First-principles data

Q: What does rev-vdW-DF2 on r²SCAN+rVV10 geometries give for the reaction Al-O + H2 → Al-H + H-O of one molecule with one Al-O bond in glassy LaAlO3 (for one 1.78 Å Al–O bond chosen for a low-energy transition state, attacked Al bonded to 4 O, leaving O bonded to 3 Al and 1 La at 91°, 92° and 175° to that bond) (remark: the same calculation in r2SCAN+rVV10 missed its lab check on reaction energies; a learned potential made the glass; other bonds change too; the search is unsure in glasses with a metal; the attacked bond doesn't fully break)?
A: The reaction energy relative to the gas-phase molecule and the pristine glass (negative = exothermic) is 0.63 eV.

Q: What does r²SCAN+rVV10//rev-vdW-DF2 give for HCl(ads) → Cl(ads) + H(ads) on Mo(321) with 7.2 Cl atoms per nm² preadsorbed (1.11 nm² of surface per periodic cell) (remark: not checked against measurements)?
A: The ΔEr (each adsorbed species calculated separately) is -2.29 eV.

Q: What does RPBE//rev-vdW-DF2 give for the elementary step CH3CHCHC* + * → CH2CHCHC* + H* on Rh(100) (remark: not checked against measurements)?
A: The ΔEr (each adsorbed species calculated separately) is 0.16 eV.

Task: estimate the optB88-vdW//rev-vdW-DF2 result for COOH(a) → CO2(a) + H(a) on the Al-terminated (100) face of NiAl (remark: not checked against measurements).
Answer: ΔEr (each adsorbed species calculated separately) -1.12 eV

Task: estimate the optB88-vdW//rev-vdW-DF2 result for the elementary step OC(O)CHC(O)O* + * → OC(O)CHCO* + O* on Pt(111) (remark: not checked against measurements).
Answer: ΔEr (each adsorbed species calculated separately) 0.00 eV

Task: estimate the r²SCAN+rVV10//rev-vdW-DF2 result for the reaction Ti(CH3C(CH3)O)* → Ti* + CH3C(CH3)O* on Si/Ti-terminated C54-TiSi2(131) (axes a < b < c) (remark: this method puts whole depositions too far uphill).
Answer: ΔEr (each adsorbed species calculated separately) 0.79 eV

Task: estimate the optB88-vdW//rev-vdW-DF2 result for the decomposition of surface-bound SiH2I2 to surface-bound SiH2I and I on Si-terminated IrSi(011) (b < a < c) bearing an Si precoverage of 7.6 per nm² (1.57 nm² of surface per periodic cell) (remark: not checked against measurements; the surface itself rearranges).
Answer: ΔEr (each adsorbed species calculated separately) -1.11 eV

Q: What does HSE06-D3(BJ)//r²SCAN+rVV10 with a ωB97M-V cluster correction give for the etch step (*Ge)3GeI + I2(g) → (*Ge)2GeI2 + *GeI (I2 breaking the Ge-Ge back bond) on Ge(111), with one H on each top Ge atom (1.25 nm² cell) (remark: not checked against measurements; a ligand bridges two atoms, which the equation doesn't show; other bonds change too)?
A: The ΔE from the separated reactants to the product is 1.38 eV.

Q: What does rev-vdW-DF2 give for the dissociation of adsorbed CH3CNC(CH2)CH2 into adsorbed CH2C(CH2)NCCH2 and H on the Co/Si-terminated CoSi2(110) surface (remark: not checked against measurements; the surface itself rearranges)?
A: The ΔEr (each adsorbed species calculated separately) is 0.21 eV.

Task: estimate the r²SCAN+rVV10//rev-vdW-DF2 result for the dissociation step *Hf(NH)Cl → *HfCl + *NH on the (100) facet of HfN terminated by both Hf and N (remark: this method puts whole depositions too far uphill).
Answer: ΔEr (each adsorbed species calculated separately) 2.31 eV

Task: estimate the r²SCAN+rVV10//rev-vdW-DF2 result for surface reaction Ir(CH3C(O)CHC(CH2)O)(CO)2* = Ir(CO)2* + CH3C(O)CHC(CH2)O* at Ir(100) (remark: this method puts whole depositions too far uphill).
Answer: ΔEr (each adsorbed species calculated separately) -0.35 eV

Task: estimate the r²SCAN on r²SCAN+rVV10 geometries result for the reaction Zn-O + H2 → Zn-H + H-O of one molecule with one Zn-O bond in glassy ZnSnO3 (attack at Zn in 5-fold O coordination, breaking a typical 2.06 Å bond to O, which has 2 Sn and 2 Zn nearest neighbors and bond angles of 104°, 109° and 110° with that bond) (remark: the same calculation in r2SCAN+rVV10 missed its lab check on reaction energies; a learned potential made the glass; the search is unsure in glasses with a metal; reducing the cations instead may be far more favourable; the attacked bond doesn't fully break).
Answer: reaction energy relative to the gas-phase molecule and the pristine glass (negative = exothermic) 1.47 eV

Q: What does RPBE//r²SCAN+rVV10 give for the etch step F2(g) → F (on 1 O and 2 Ti) + F (on 1 Ti), with the surface's Ti-O parted (F2 breaking its F-F bond) on bare anatase TiO2(001) surface (simulation cell with a 1.28 nm² cross-section parallel to the surface) (remark: not checked against measurements; the surface is metastable, as it has a lower form)?
A: The ΔE from the separated reactants to the product is -2.69 eV.

Task: estimate the r²SCAN+rVV10//rev-vdW-DF2 result for SiH2OH* → SiH2* + OH* on Si-terminated Mo5Si3(110) (remark: not checked against measurements).
Answer: ΔEr (each adsorbed species calculated separately) 0.41 eV

Q: What does r²SCAN+rVV10//rev-vdW-DF2 give for CH2C(C)CH2* → CH2CC* + CH2* on Al-terminated Ni2Al3(10-11) (remark: not checked against measurements)?
A: The ΔEr (each adsorbed species calculated separately) is 0.34 eV.

Q: What does r²SCAN+rVV10 give for the reaction O-H* + InMe2(dmp) → O-InMe(dmp)* + CH4 (first ligand exchange; dmp = 3-dimethylaminopropyl) on hydroxylated cubic bixbyite In2O3(111) with 3.4 bridging OH groups per nm² (cell cross-section 1.78 nm² parallel to the surface) (remark: not checked against measurements)?
A: The reaction energy after desorption of the gaseous product, relative to the separated reactants is -1.66 eV, the overall reaction energy at the best site found, separated reactants to separated products is -2.21 eV, the E_rxn with the gaseous product still adsorbed, relative to the separated reactants is -1.90 eV and the product desorption energy is 0.25 eV.

Q: What does r²SCAN+rVV10 give for the ligand transfer F* + AlCl(CH3)2 → CH3* + AlFCl(CH3), which hands CH3 to a top Al atom (originally bonded to 3 O and 3 F; already with 1 CH3 in place of as many F) on fluorinated α-Al2O3(0001) with 15.3×10¹⁴ F/cm² (simulation cell with a 1.37 nm² cross-section parallel to the surface) (remark: not checked against measurements; a surface atom is also pulled from its site; other bonds change too; the product has a lower form)?
A: The ΔEr from isolated reactants to desorbed products is 1.90 eV and the E_des of the gaseous product is 1.44 eV.

Task: estimate the rev-vdW-DF2 result for the reaction SiOCH3* → CH3O* + Si* on Si-terminated ZrSi2(021) (axes c < a < b) (remark: not checked against measurements).
Answer: ΔEr (each adsorbed species calculated separately) -0.40 eV

Q: What does r²SCAN+rVV10//rev-vdW-DF2 give for the reaction Al(N(CH3)2)2(Cp)* → Al(N(CH3)2)(Cp)* + N(CH3)2* on Al/Ru-terminated RuAl(110) (remark: this method puts whole depositions too far uphill; an adsorbate's ring lies on the surface, and has nearly left its metal; the slab's lower magnetic state isn't used)?
A: The ΔEr (each adsorbed species calculated separately) is 0.62 eV.

Q: What does HSE06-D3(BJ)//r²SCAN+rVV10 give for the etch step (*O)2Si(OH)2 + H2O(g) → (*O)Si(OH)3 + *OH (H2O breaking the Si-O back bond) on amorphous SiO2 (4.1 OH/nm²) (site with one Si atom initially bonded to four O atoms (1.60, 1.63, 1.64, 1.64 Å), 1.45 nm² surface cell) (remark: not checked against measurements; one patch of a glass that a learned potential made; one site of one small amorphous model; the surface is metastable, as it has a lower form)?
A: The ΔE from the separated reactants to the product is -0.26 eV and the E_rxn at the lowest-energy site found, separated reactants → product is -0.42 eV.

Task: estimate the PBE0-D3(BJ) on r²SCAN+rVV10 geometries result for the reaction Si-N + HBr → Si-Br + H-N of one molecule with one Si-N bond in glassy Si4O5N2 (avg. over 3 typical bond sites) (remark: the same calculation in r2SCAN+rVV10 missed its lab check on reaction energies; a learned potential made the glass; many such bonds gave no path; at some sites the attacked bond doesn't fully break).
Answer: reaction energy relative to the gas-phase molecule and the pristine glass (negative = exothermic) 1.14 eV

Task: estimate the r²SCAN+rVV10 result for the etch step *OH + *OH → *O + H2O(g) (H2O forming from OH and a neighbouring OH; once the site has reacted with 2 HBr) on clean bixbyite Y2O3(111) surface (computational cell spanning 1.94 nm² in the surface plane) (remark: not checked against measurements; other bonds change too; the initial surface may have a lower form).
Answer: reaction energy (to the separated products, at the best site found) 3.15 eV

Task: estimate the r²SCAN+rVV10//rev-vdW-DF2 result for CH3CH2I* → C2H5* + I* on Ru(0001) precovered with 2.9 CH2CHCH2/nm² (1.02 nm² of surface per periodic cell) (remark: not checked against measurements).
Answer: ΔEr (each adsorbed species calculated separately) -1.89 eV

Q: What does r²SCAN+rVV10 give for the reaction GeH4(g) → GeH3* + H* (dissociative adsorption) at two neighbouring top atoms (bare Si and bare Si) on 4H-SiC(0001), otherwise H-terminated (cell cross-section 0.98 nm² parallel to the surface) (remark: not checked against measurements; its electronic state is in doubt)?
A: The energy of reaction from isolated reactants to product, at the best site identified is -3.17 eV.

Q: What does RPBE//rev-vdW-DF2 give for the reaction SiH3CH3* → CH3* + SiH3* on Si-terminated PtSi(011) (axes b < a < c) precovered with 6.3 Cl per nm² (1.58 nm² of surface per periodic cell) (remark: not checked against measurements; the surface itself rearranges)?
A: The ΔEr (each adsorbed species calculated separately) is 1.25 eV.

Q: What does optB88-vdW//rev-vdW-DF2 give for cyclo[C(CH2CH3)(SiI)CHCHCHCH]* + * → cyclo[C(CH2CH3)(Si)CHCHCHCH]* + I* on Ni/Si-terminated NiSi(010), Miller indices referred to axes with b < a < c (remark: not checked against measurements)?
A: The ΔEr (each adsorbed species calculated separately) is -0.04 eV.

Q: What does rev-vdW-DF2//r²SCAN+rVV10 give for the ligand transfer F* + SiCl4 → Cl* + SiFCl3, which hands Cl to a top Al atom (originally bonded to 5 F; already with 1 Cl in place of as many F) on α-AlF3(01-12) at its fivefold-coordinated site (simulation cell with a 1.92 nm² cross-section parallel to the surface) (remark: not checked against measurements; other bonds change too)?
A: The energy change from the separated reactants to the products as adsorbed, desorption not included is -0.02 eV.

Task: estimate the rev-vdW-DF2 on r²SCAN+rVV10 geometries result for the reaction Ge-Ge + H2S → Ge-SH + H-Ge of one molecule with one Ge-Ge bond in glassy GeSe (minimum encountered when sampling such bonds) (remark: the same calculation in r2SCAN+rVV10 missed its lab check on reaction energies; a learned potential made the glass).
Answer: reaction energy relative to the gas-phase molecule and the pristine glass (negative = exothermic) 0.49 eV

Q: What does r²SCAN+rVV10//rev-vdW-DF2 give for I loss from SiI2CH3* to give SiICH3* and I* on the Si-terminated (210) facet of HfSi (axis convention b < c < a) (remark: not checked against measurements)?
A: The ΔEr (each adsorbed species calculated separately) is -0.18 eV.

Task: estimate the HSE06-D3(BJ)//r²SCAN+rVV10 result for the reaction CBr4(g) → CBr3* + Br* (dissociative adsorption; CBr3 goes to the P atom and Br to the In atom) at two top atoms that face each other across a trough (bare In and bare P) on bare InP(110) surface (cell cross-section 1.47 nm² parallel to the surface) (remark: not checked against measurements; other bonds change too).
Answer: ΔE_rxn from the separated reactants to the product -2.23 eV

Q: What does optB88-vdW//rev-vdW-DF2 give for COOH* → CO* + OH* on the Al/Cu-terminated η2-CuAl(001) surface, indexed with b < c < a (remark: not checked against measurements)?
A: The ΔEr (each adsorbed species calculated separately) is -0.29 eV.

Task: estimate the r²SCAN+rVV10 result for the reaction As-Se + HF → As-F + H-Se of one molecule with one As-Se bond in glassy As2Se3 (representative scissile bond of 2.4 Å, attacked As center 3-fold coordinated by Se, departing Se 2-fold by As with a bond angle of 106°) (remark: this method missed its lab check on reaction energies; a learned potential made the glass).
Answer: reaction energy relative to the gas-phase molecule and the pristine glass (negative = exothermic) 0.38 eV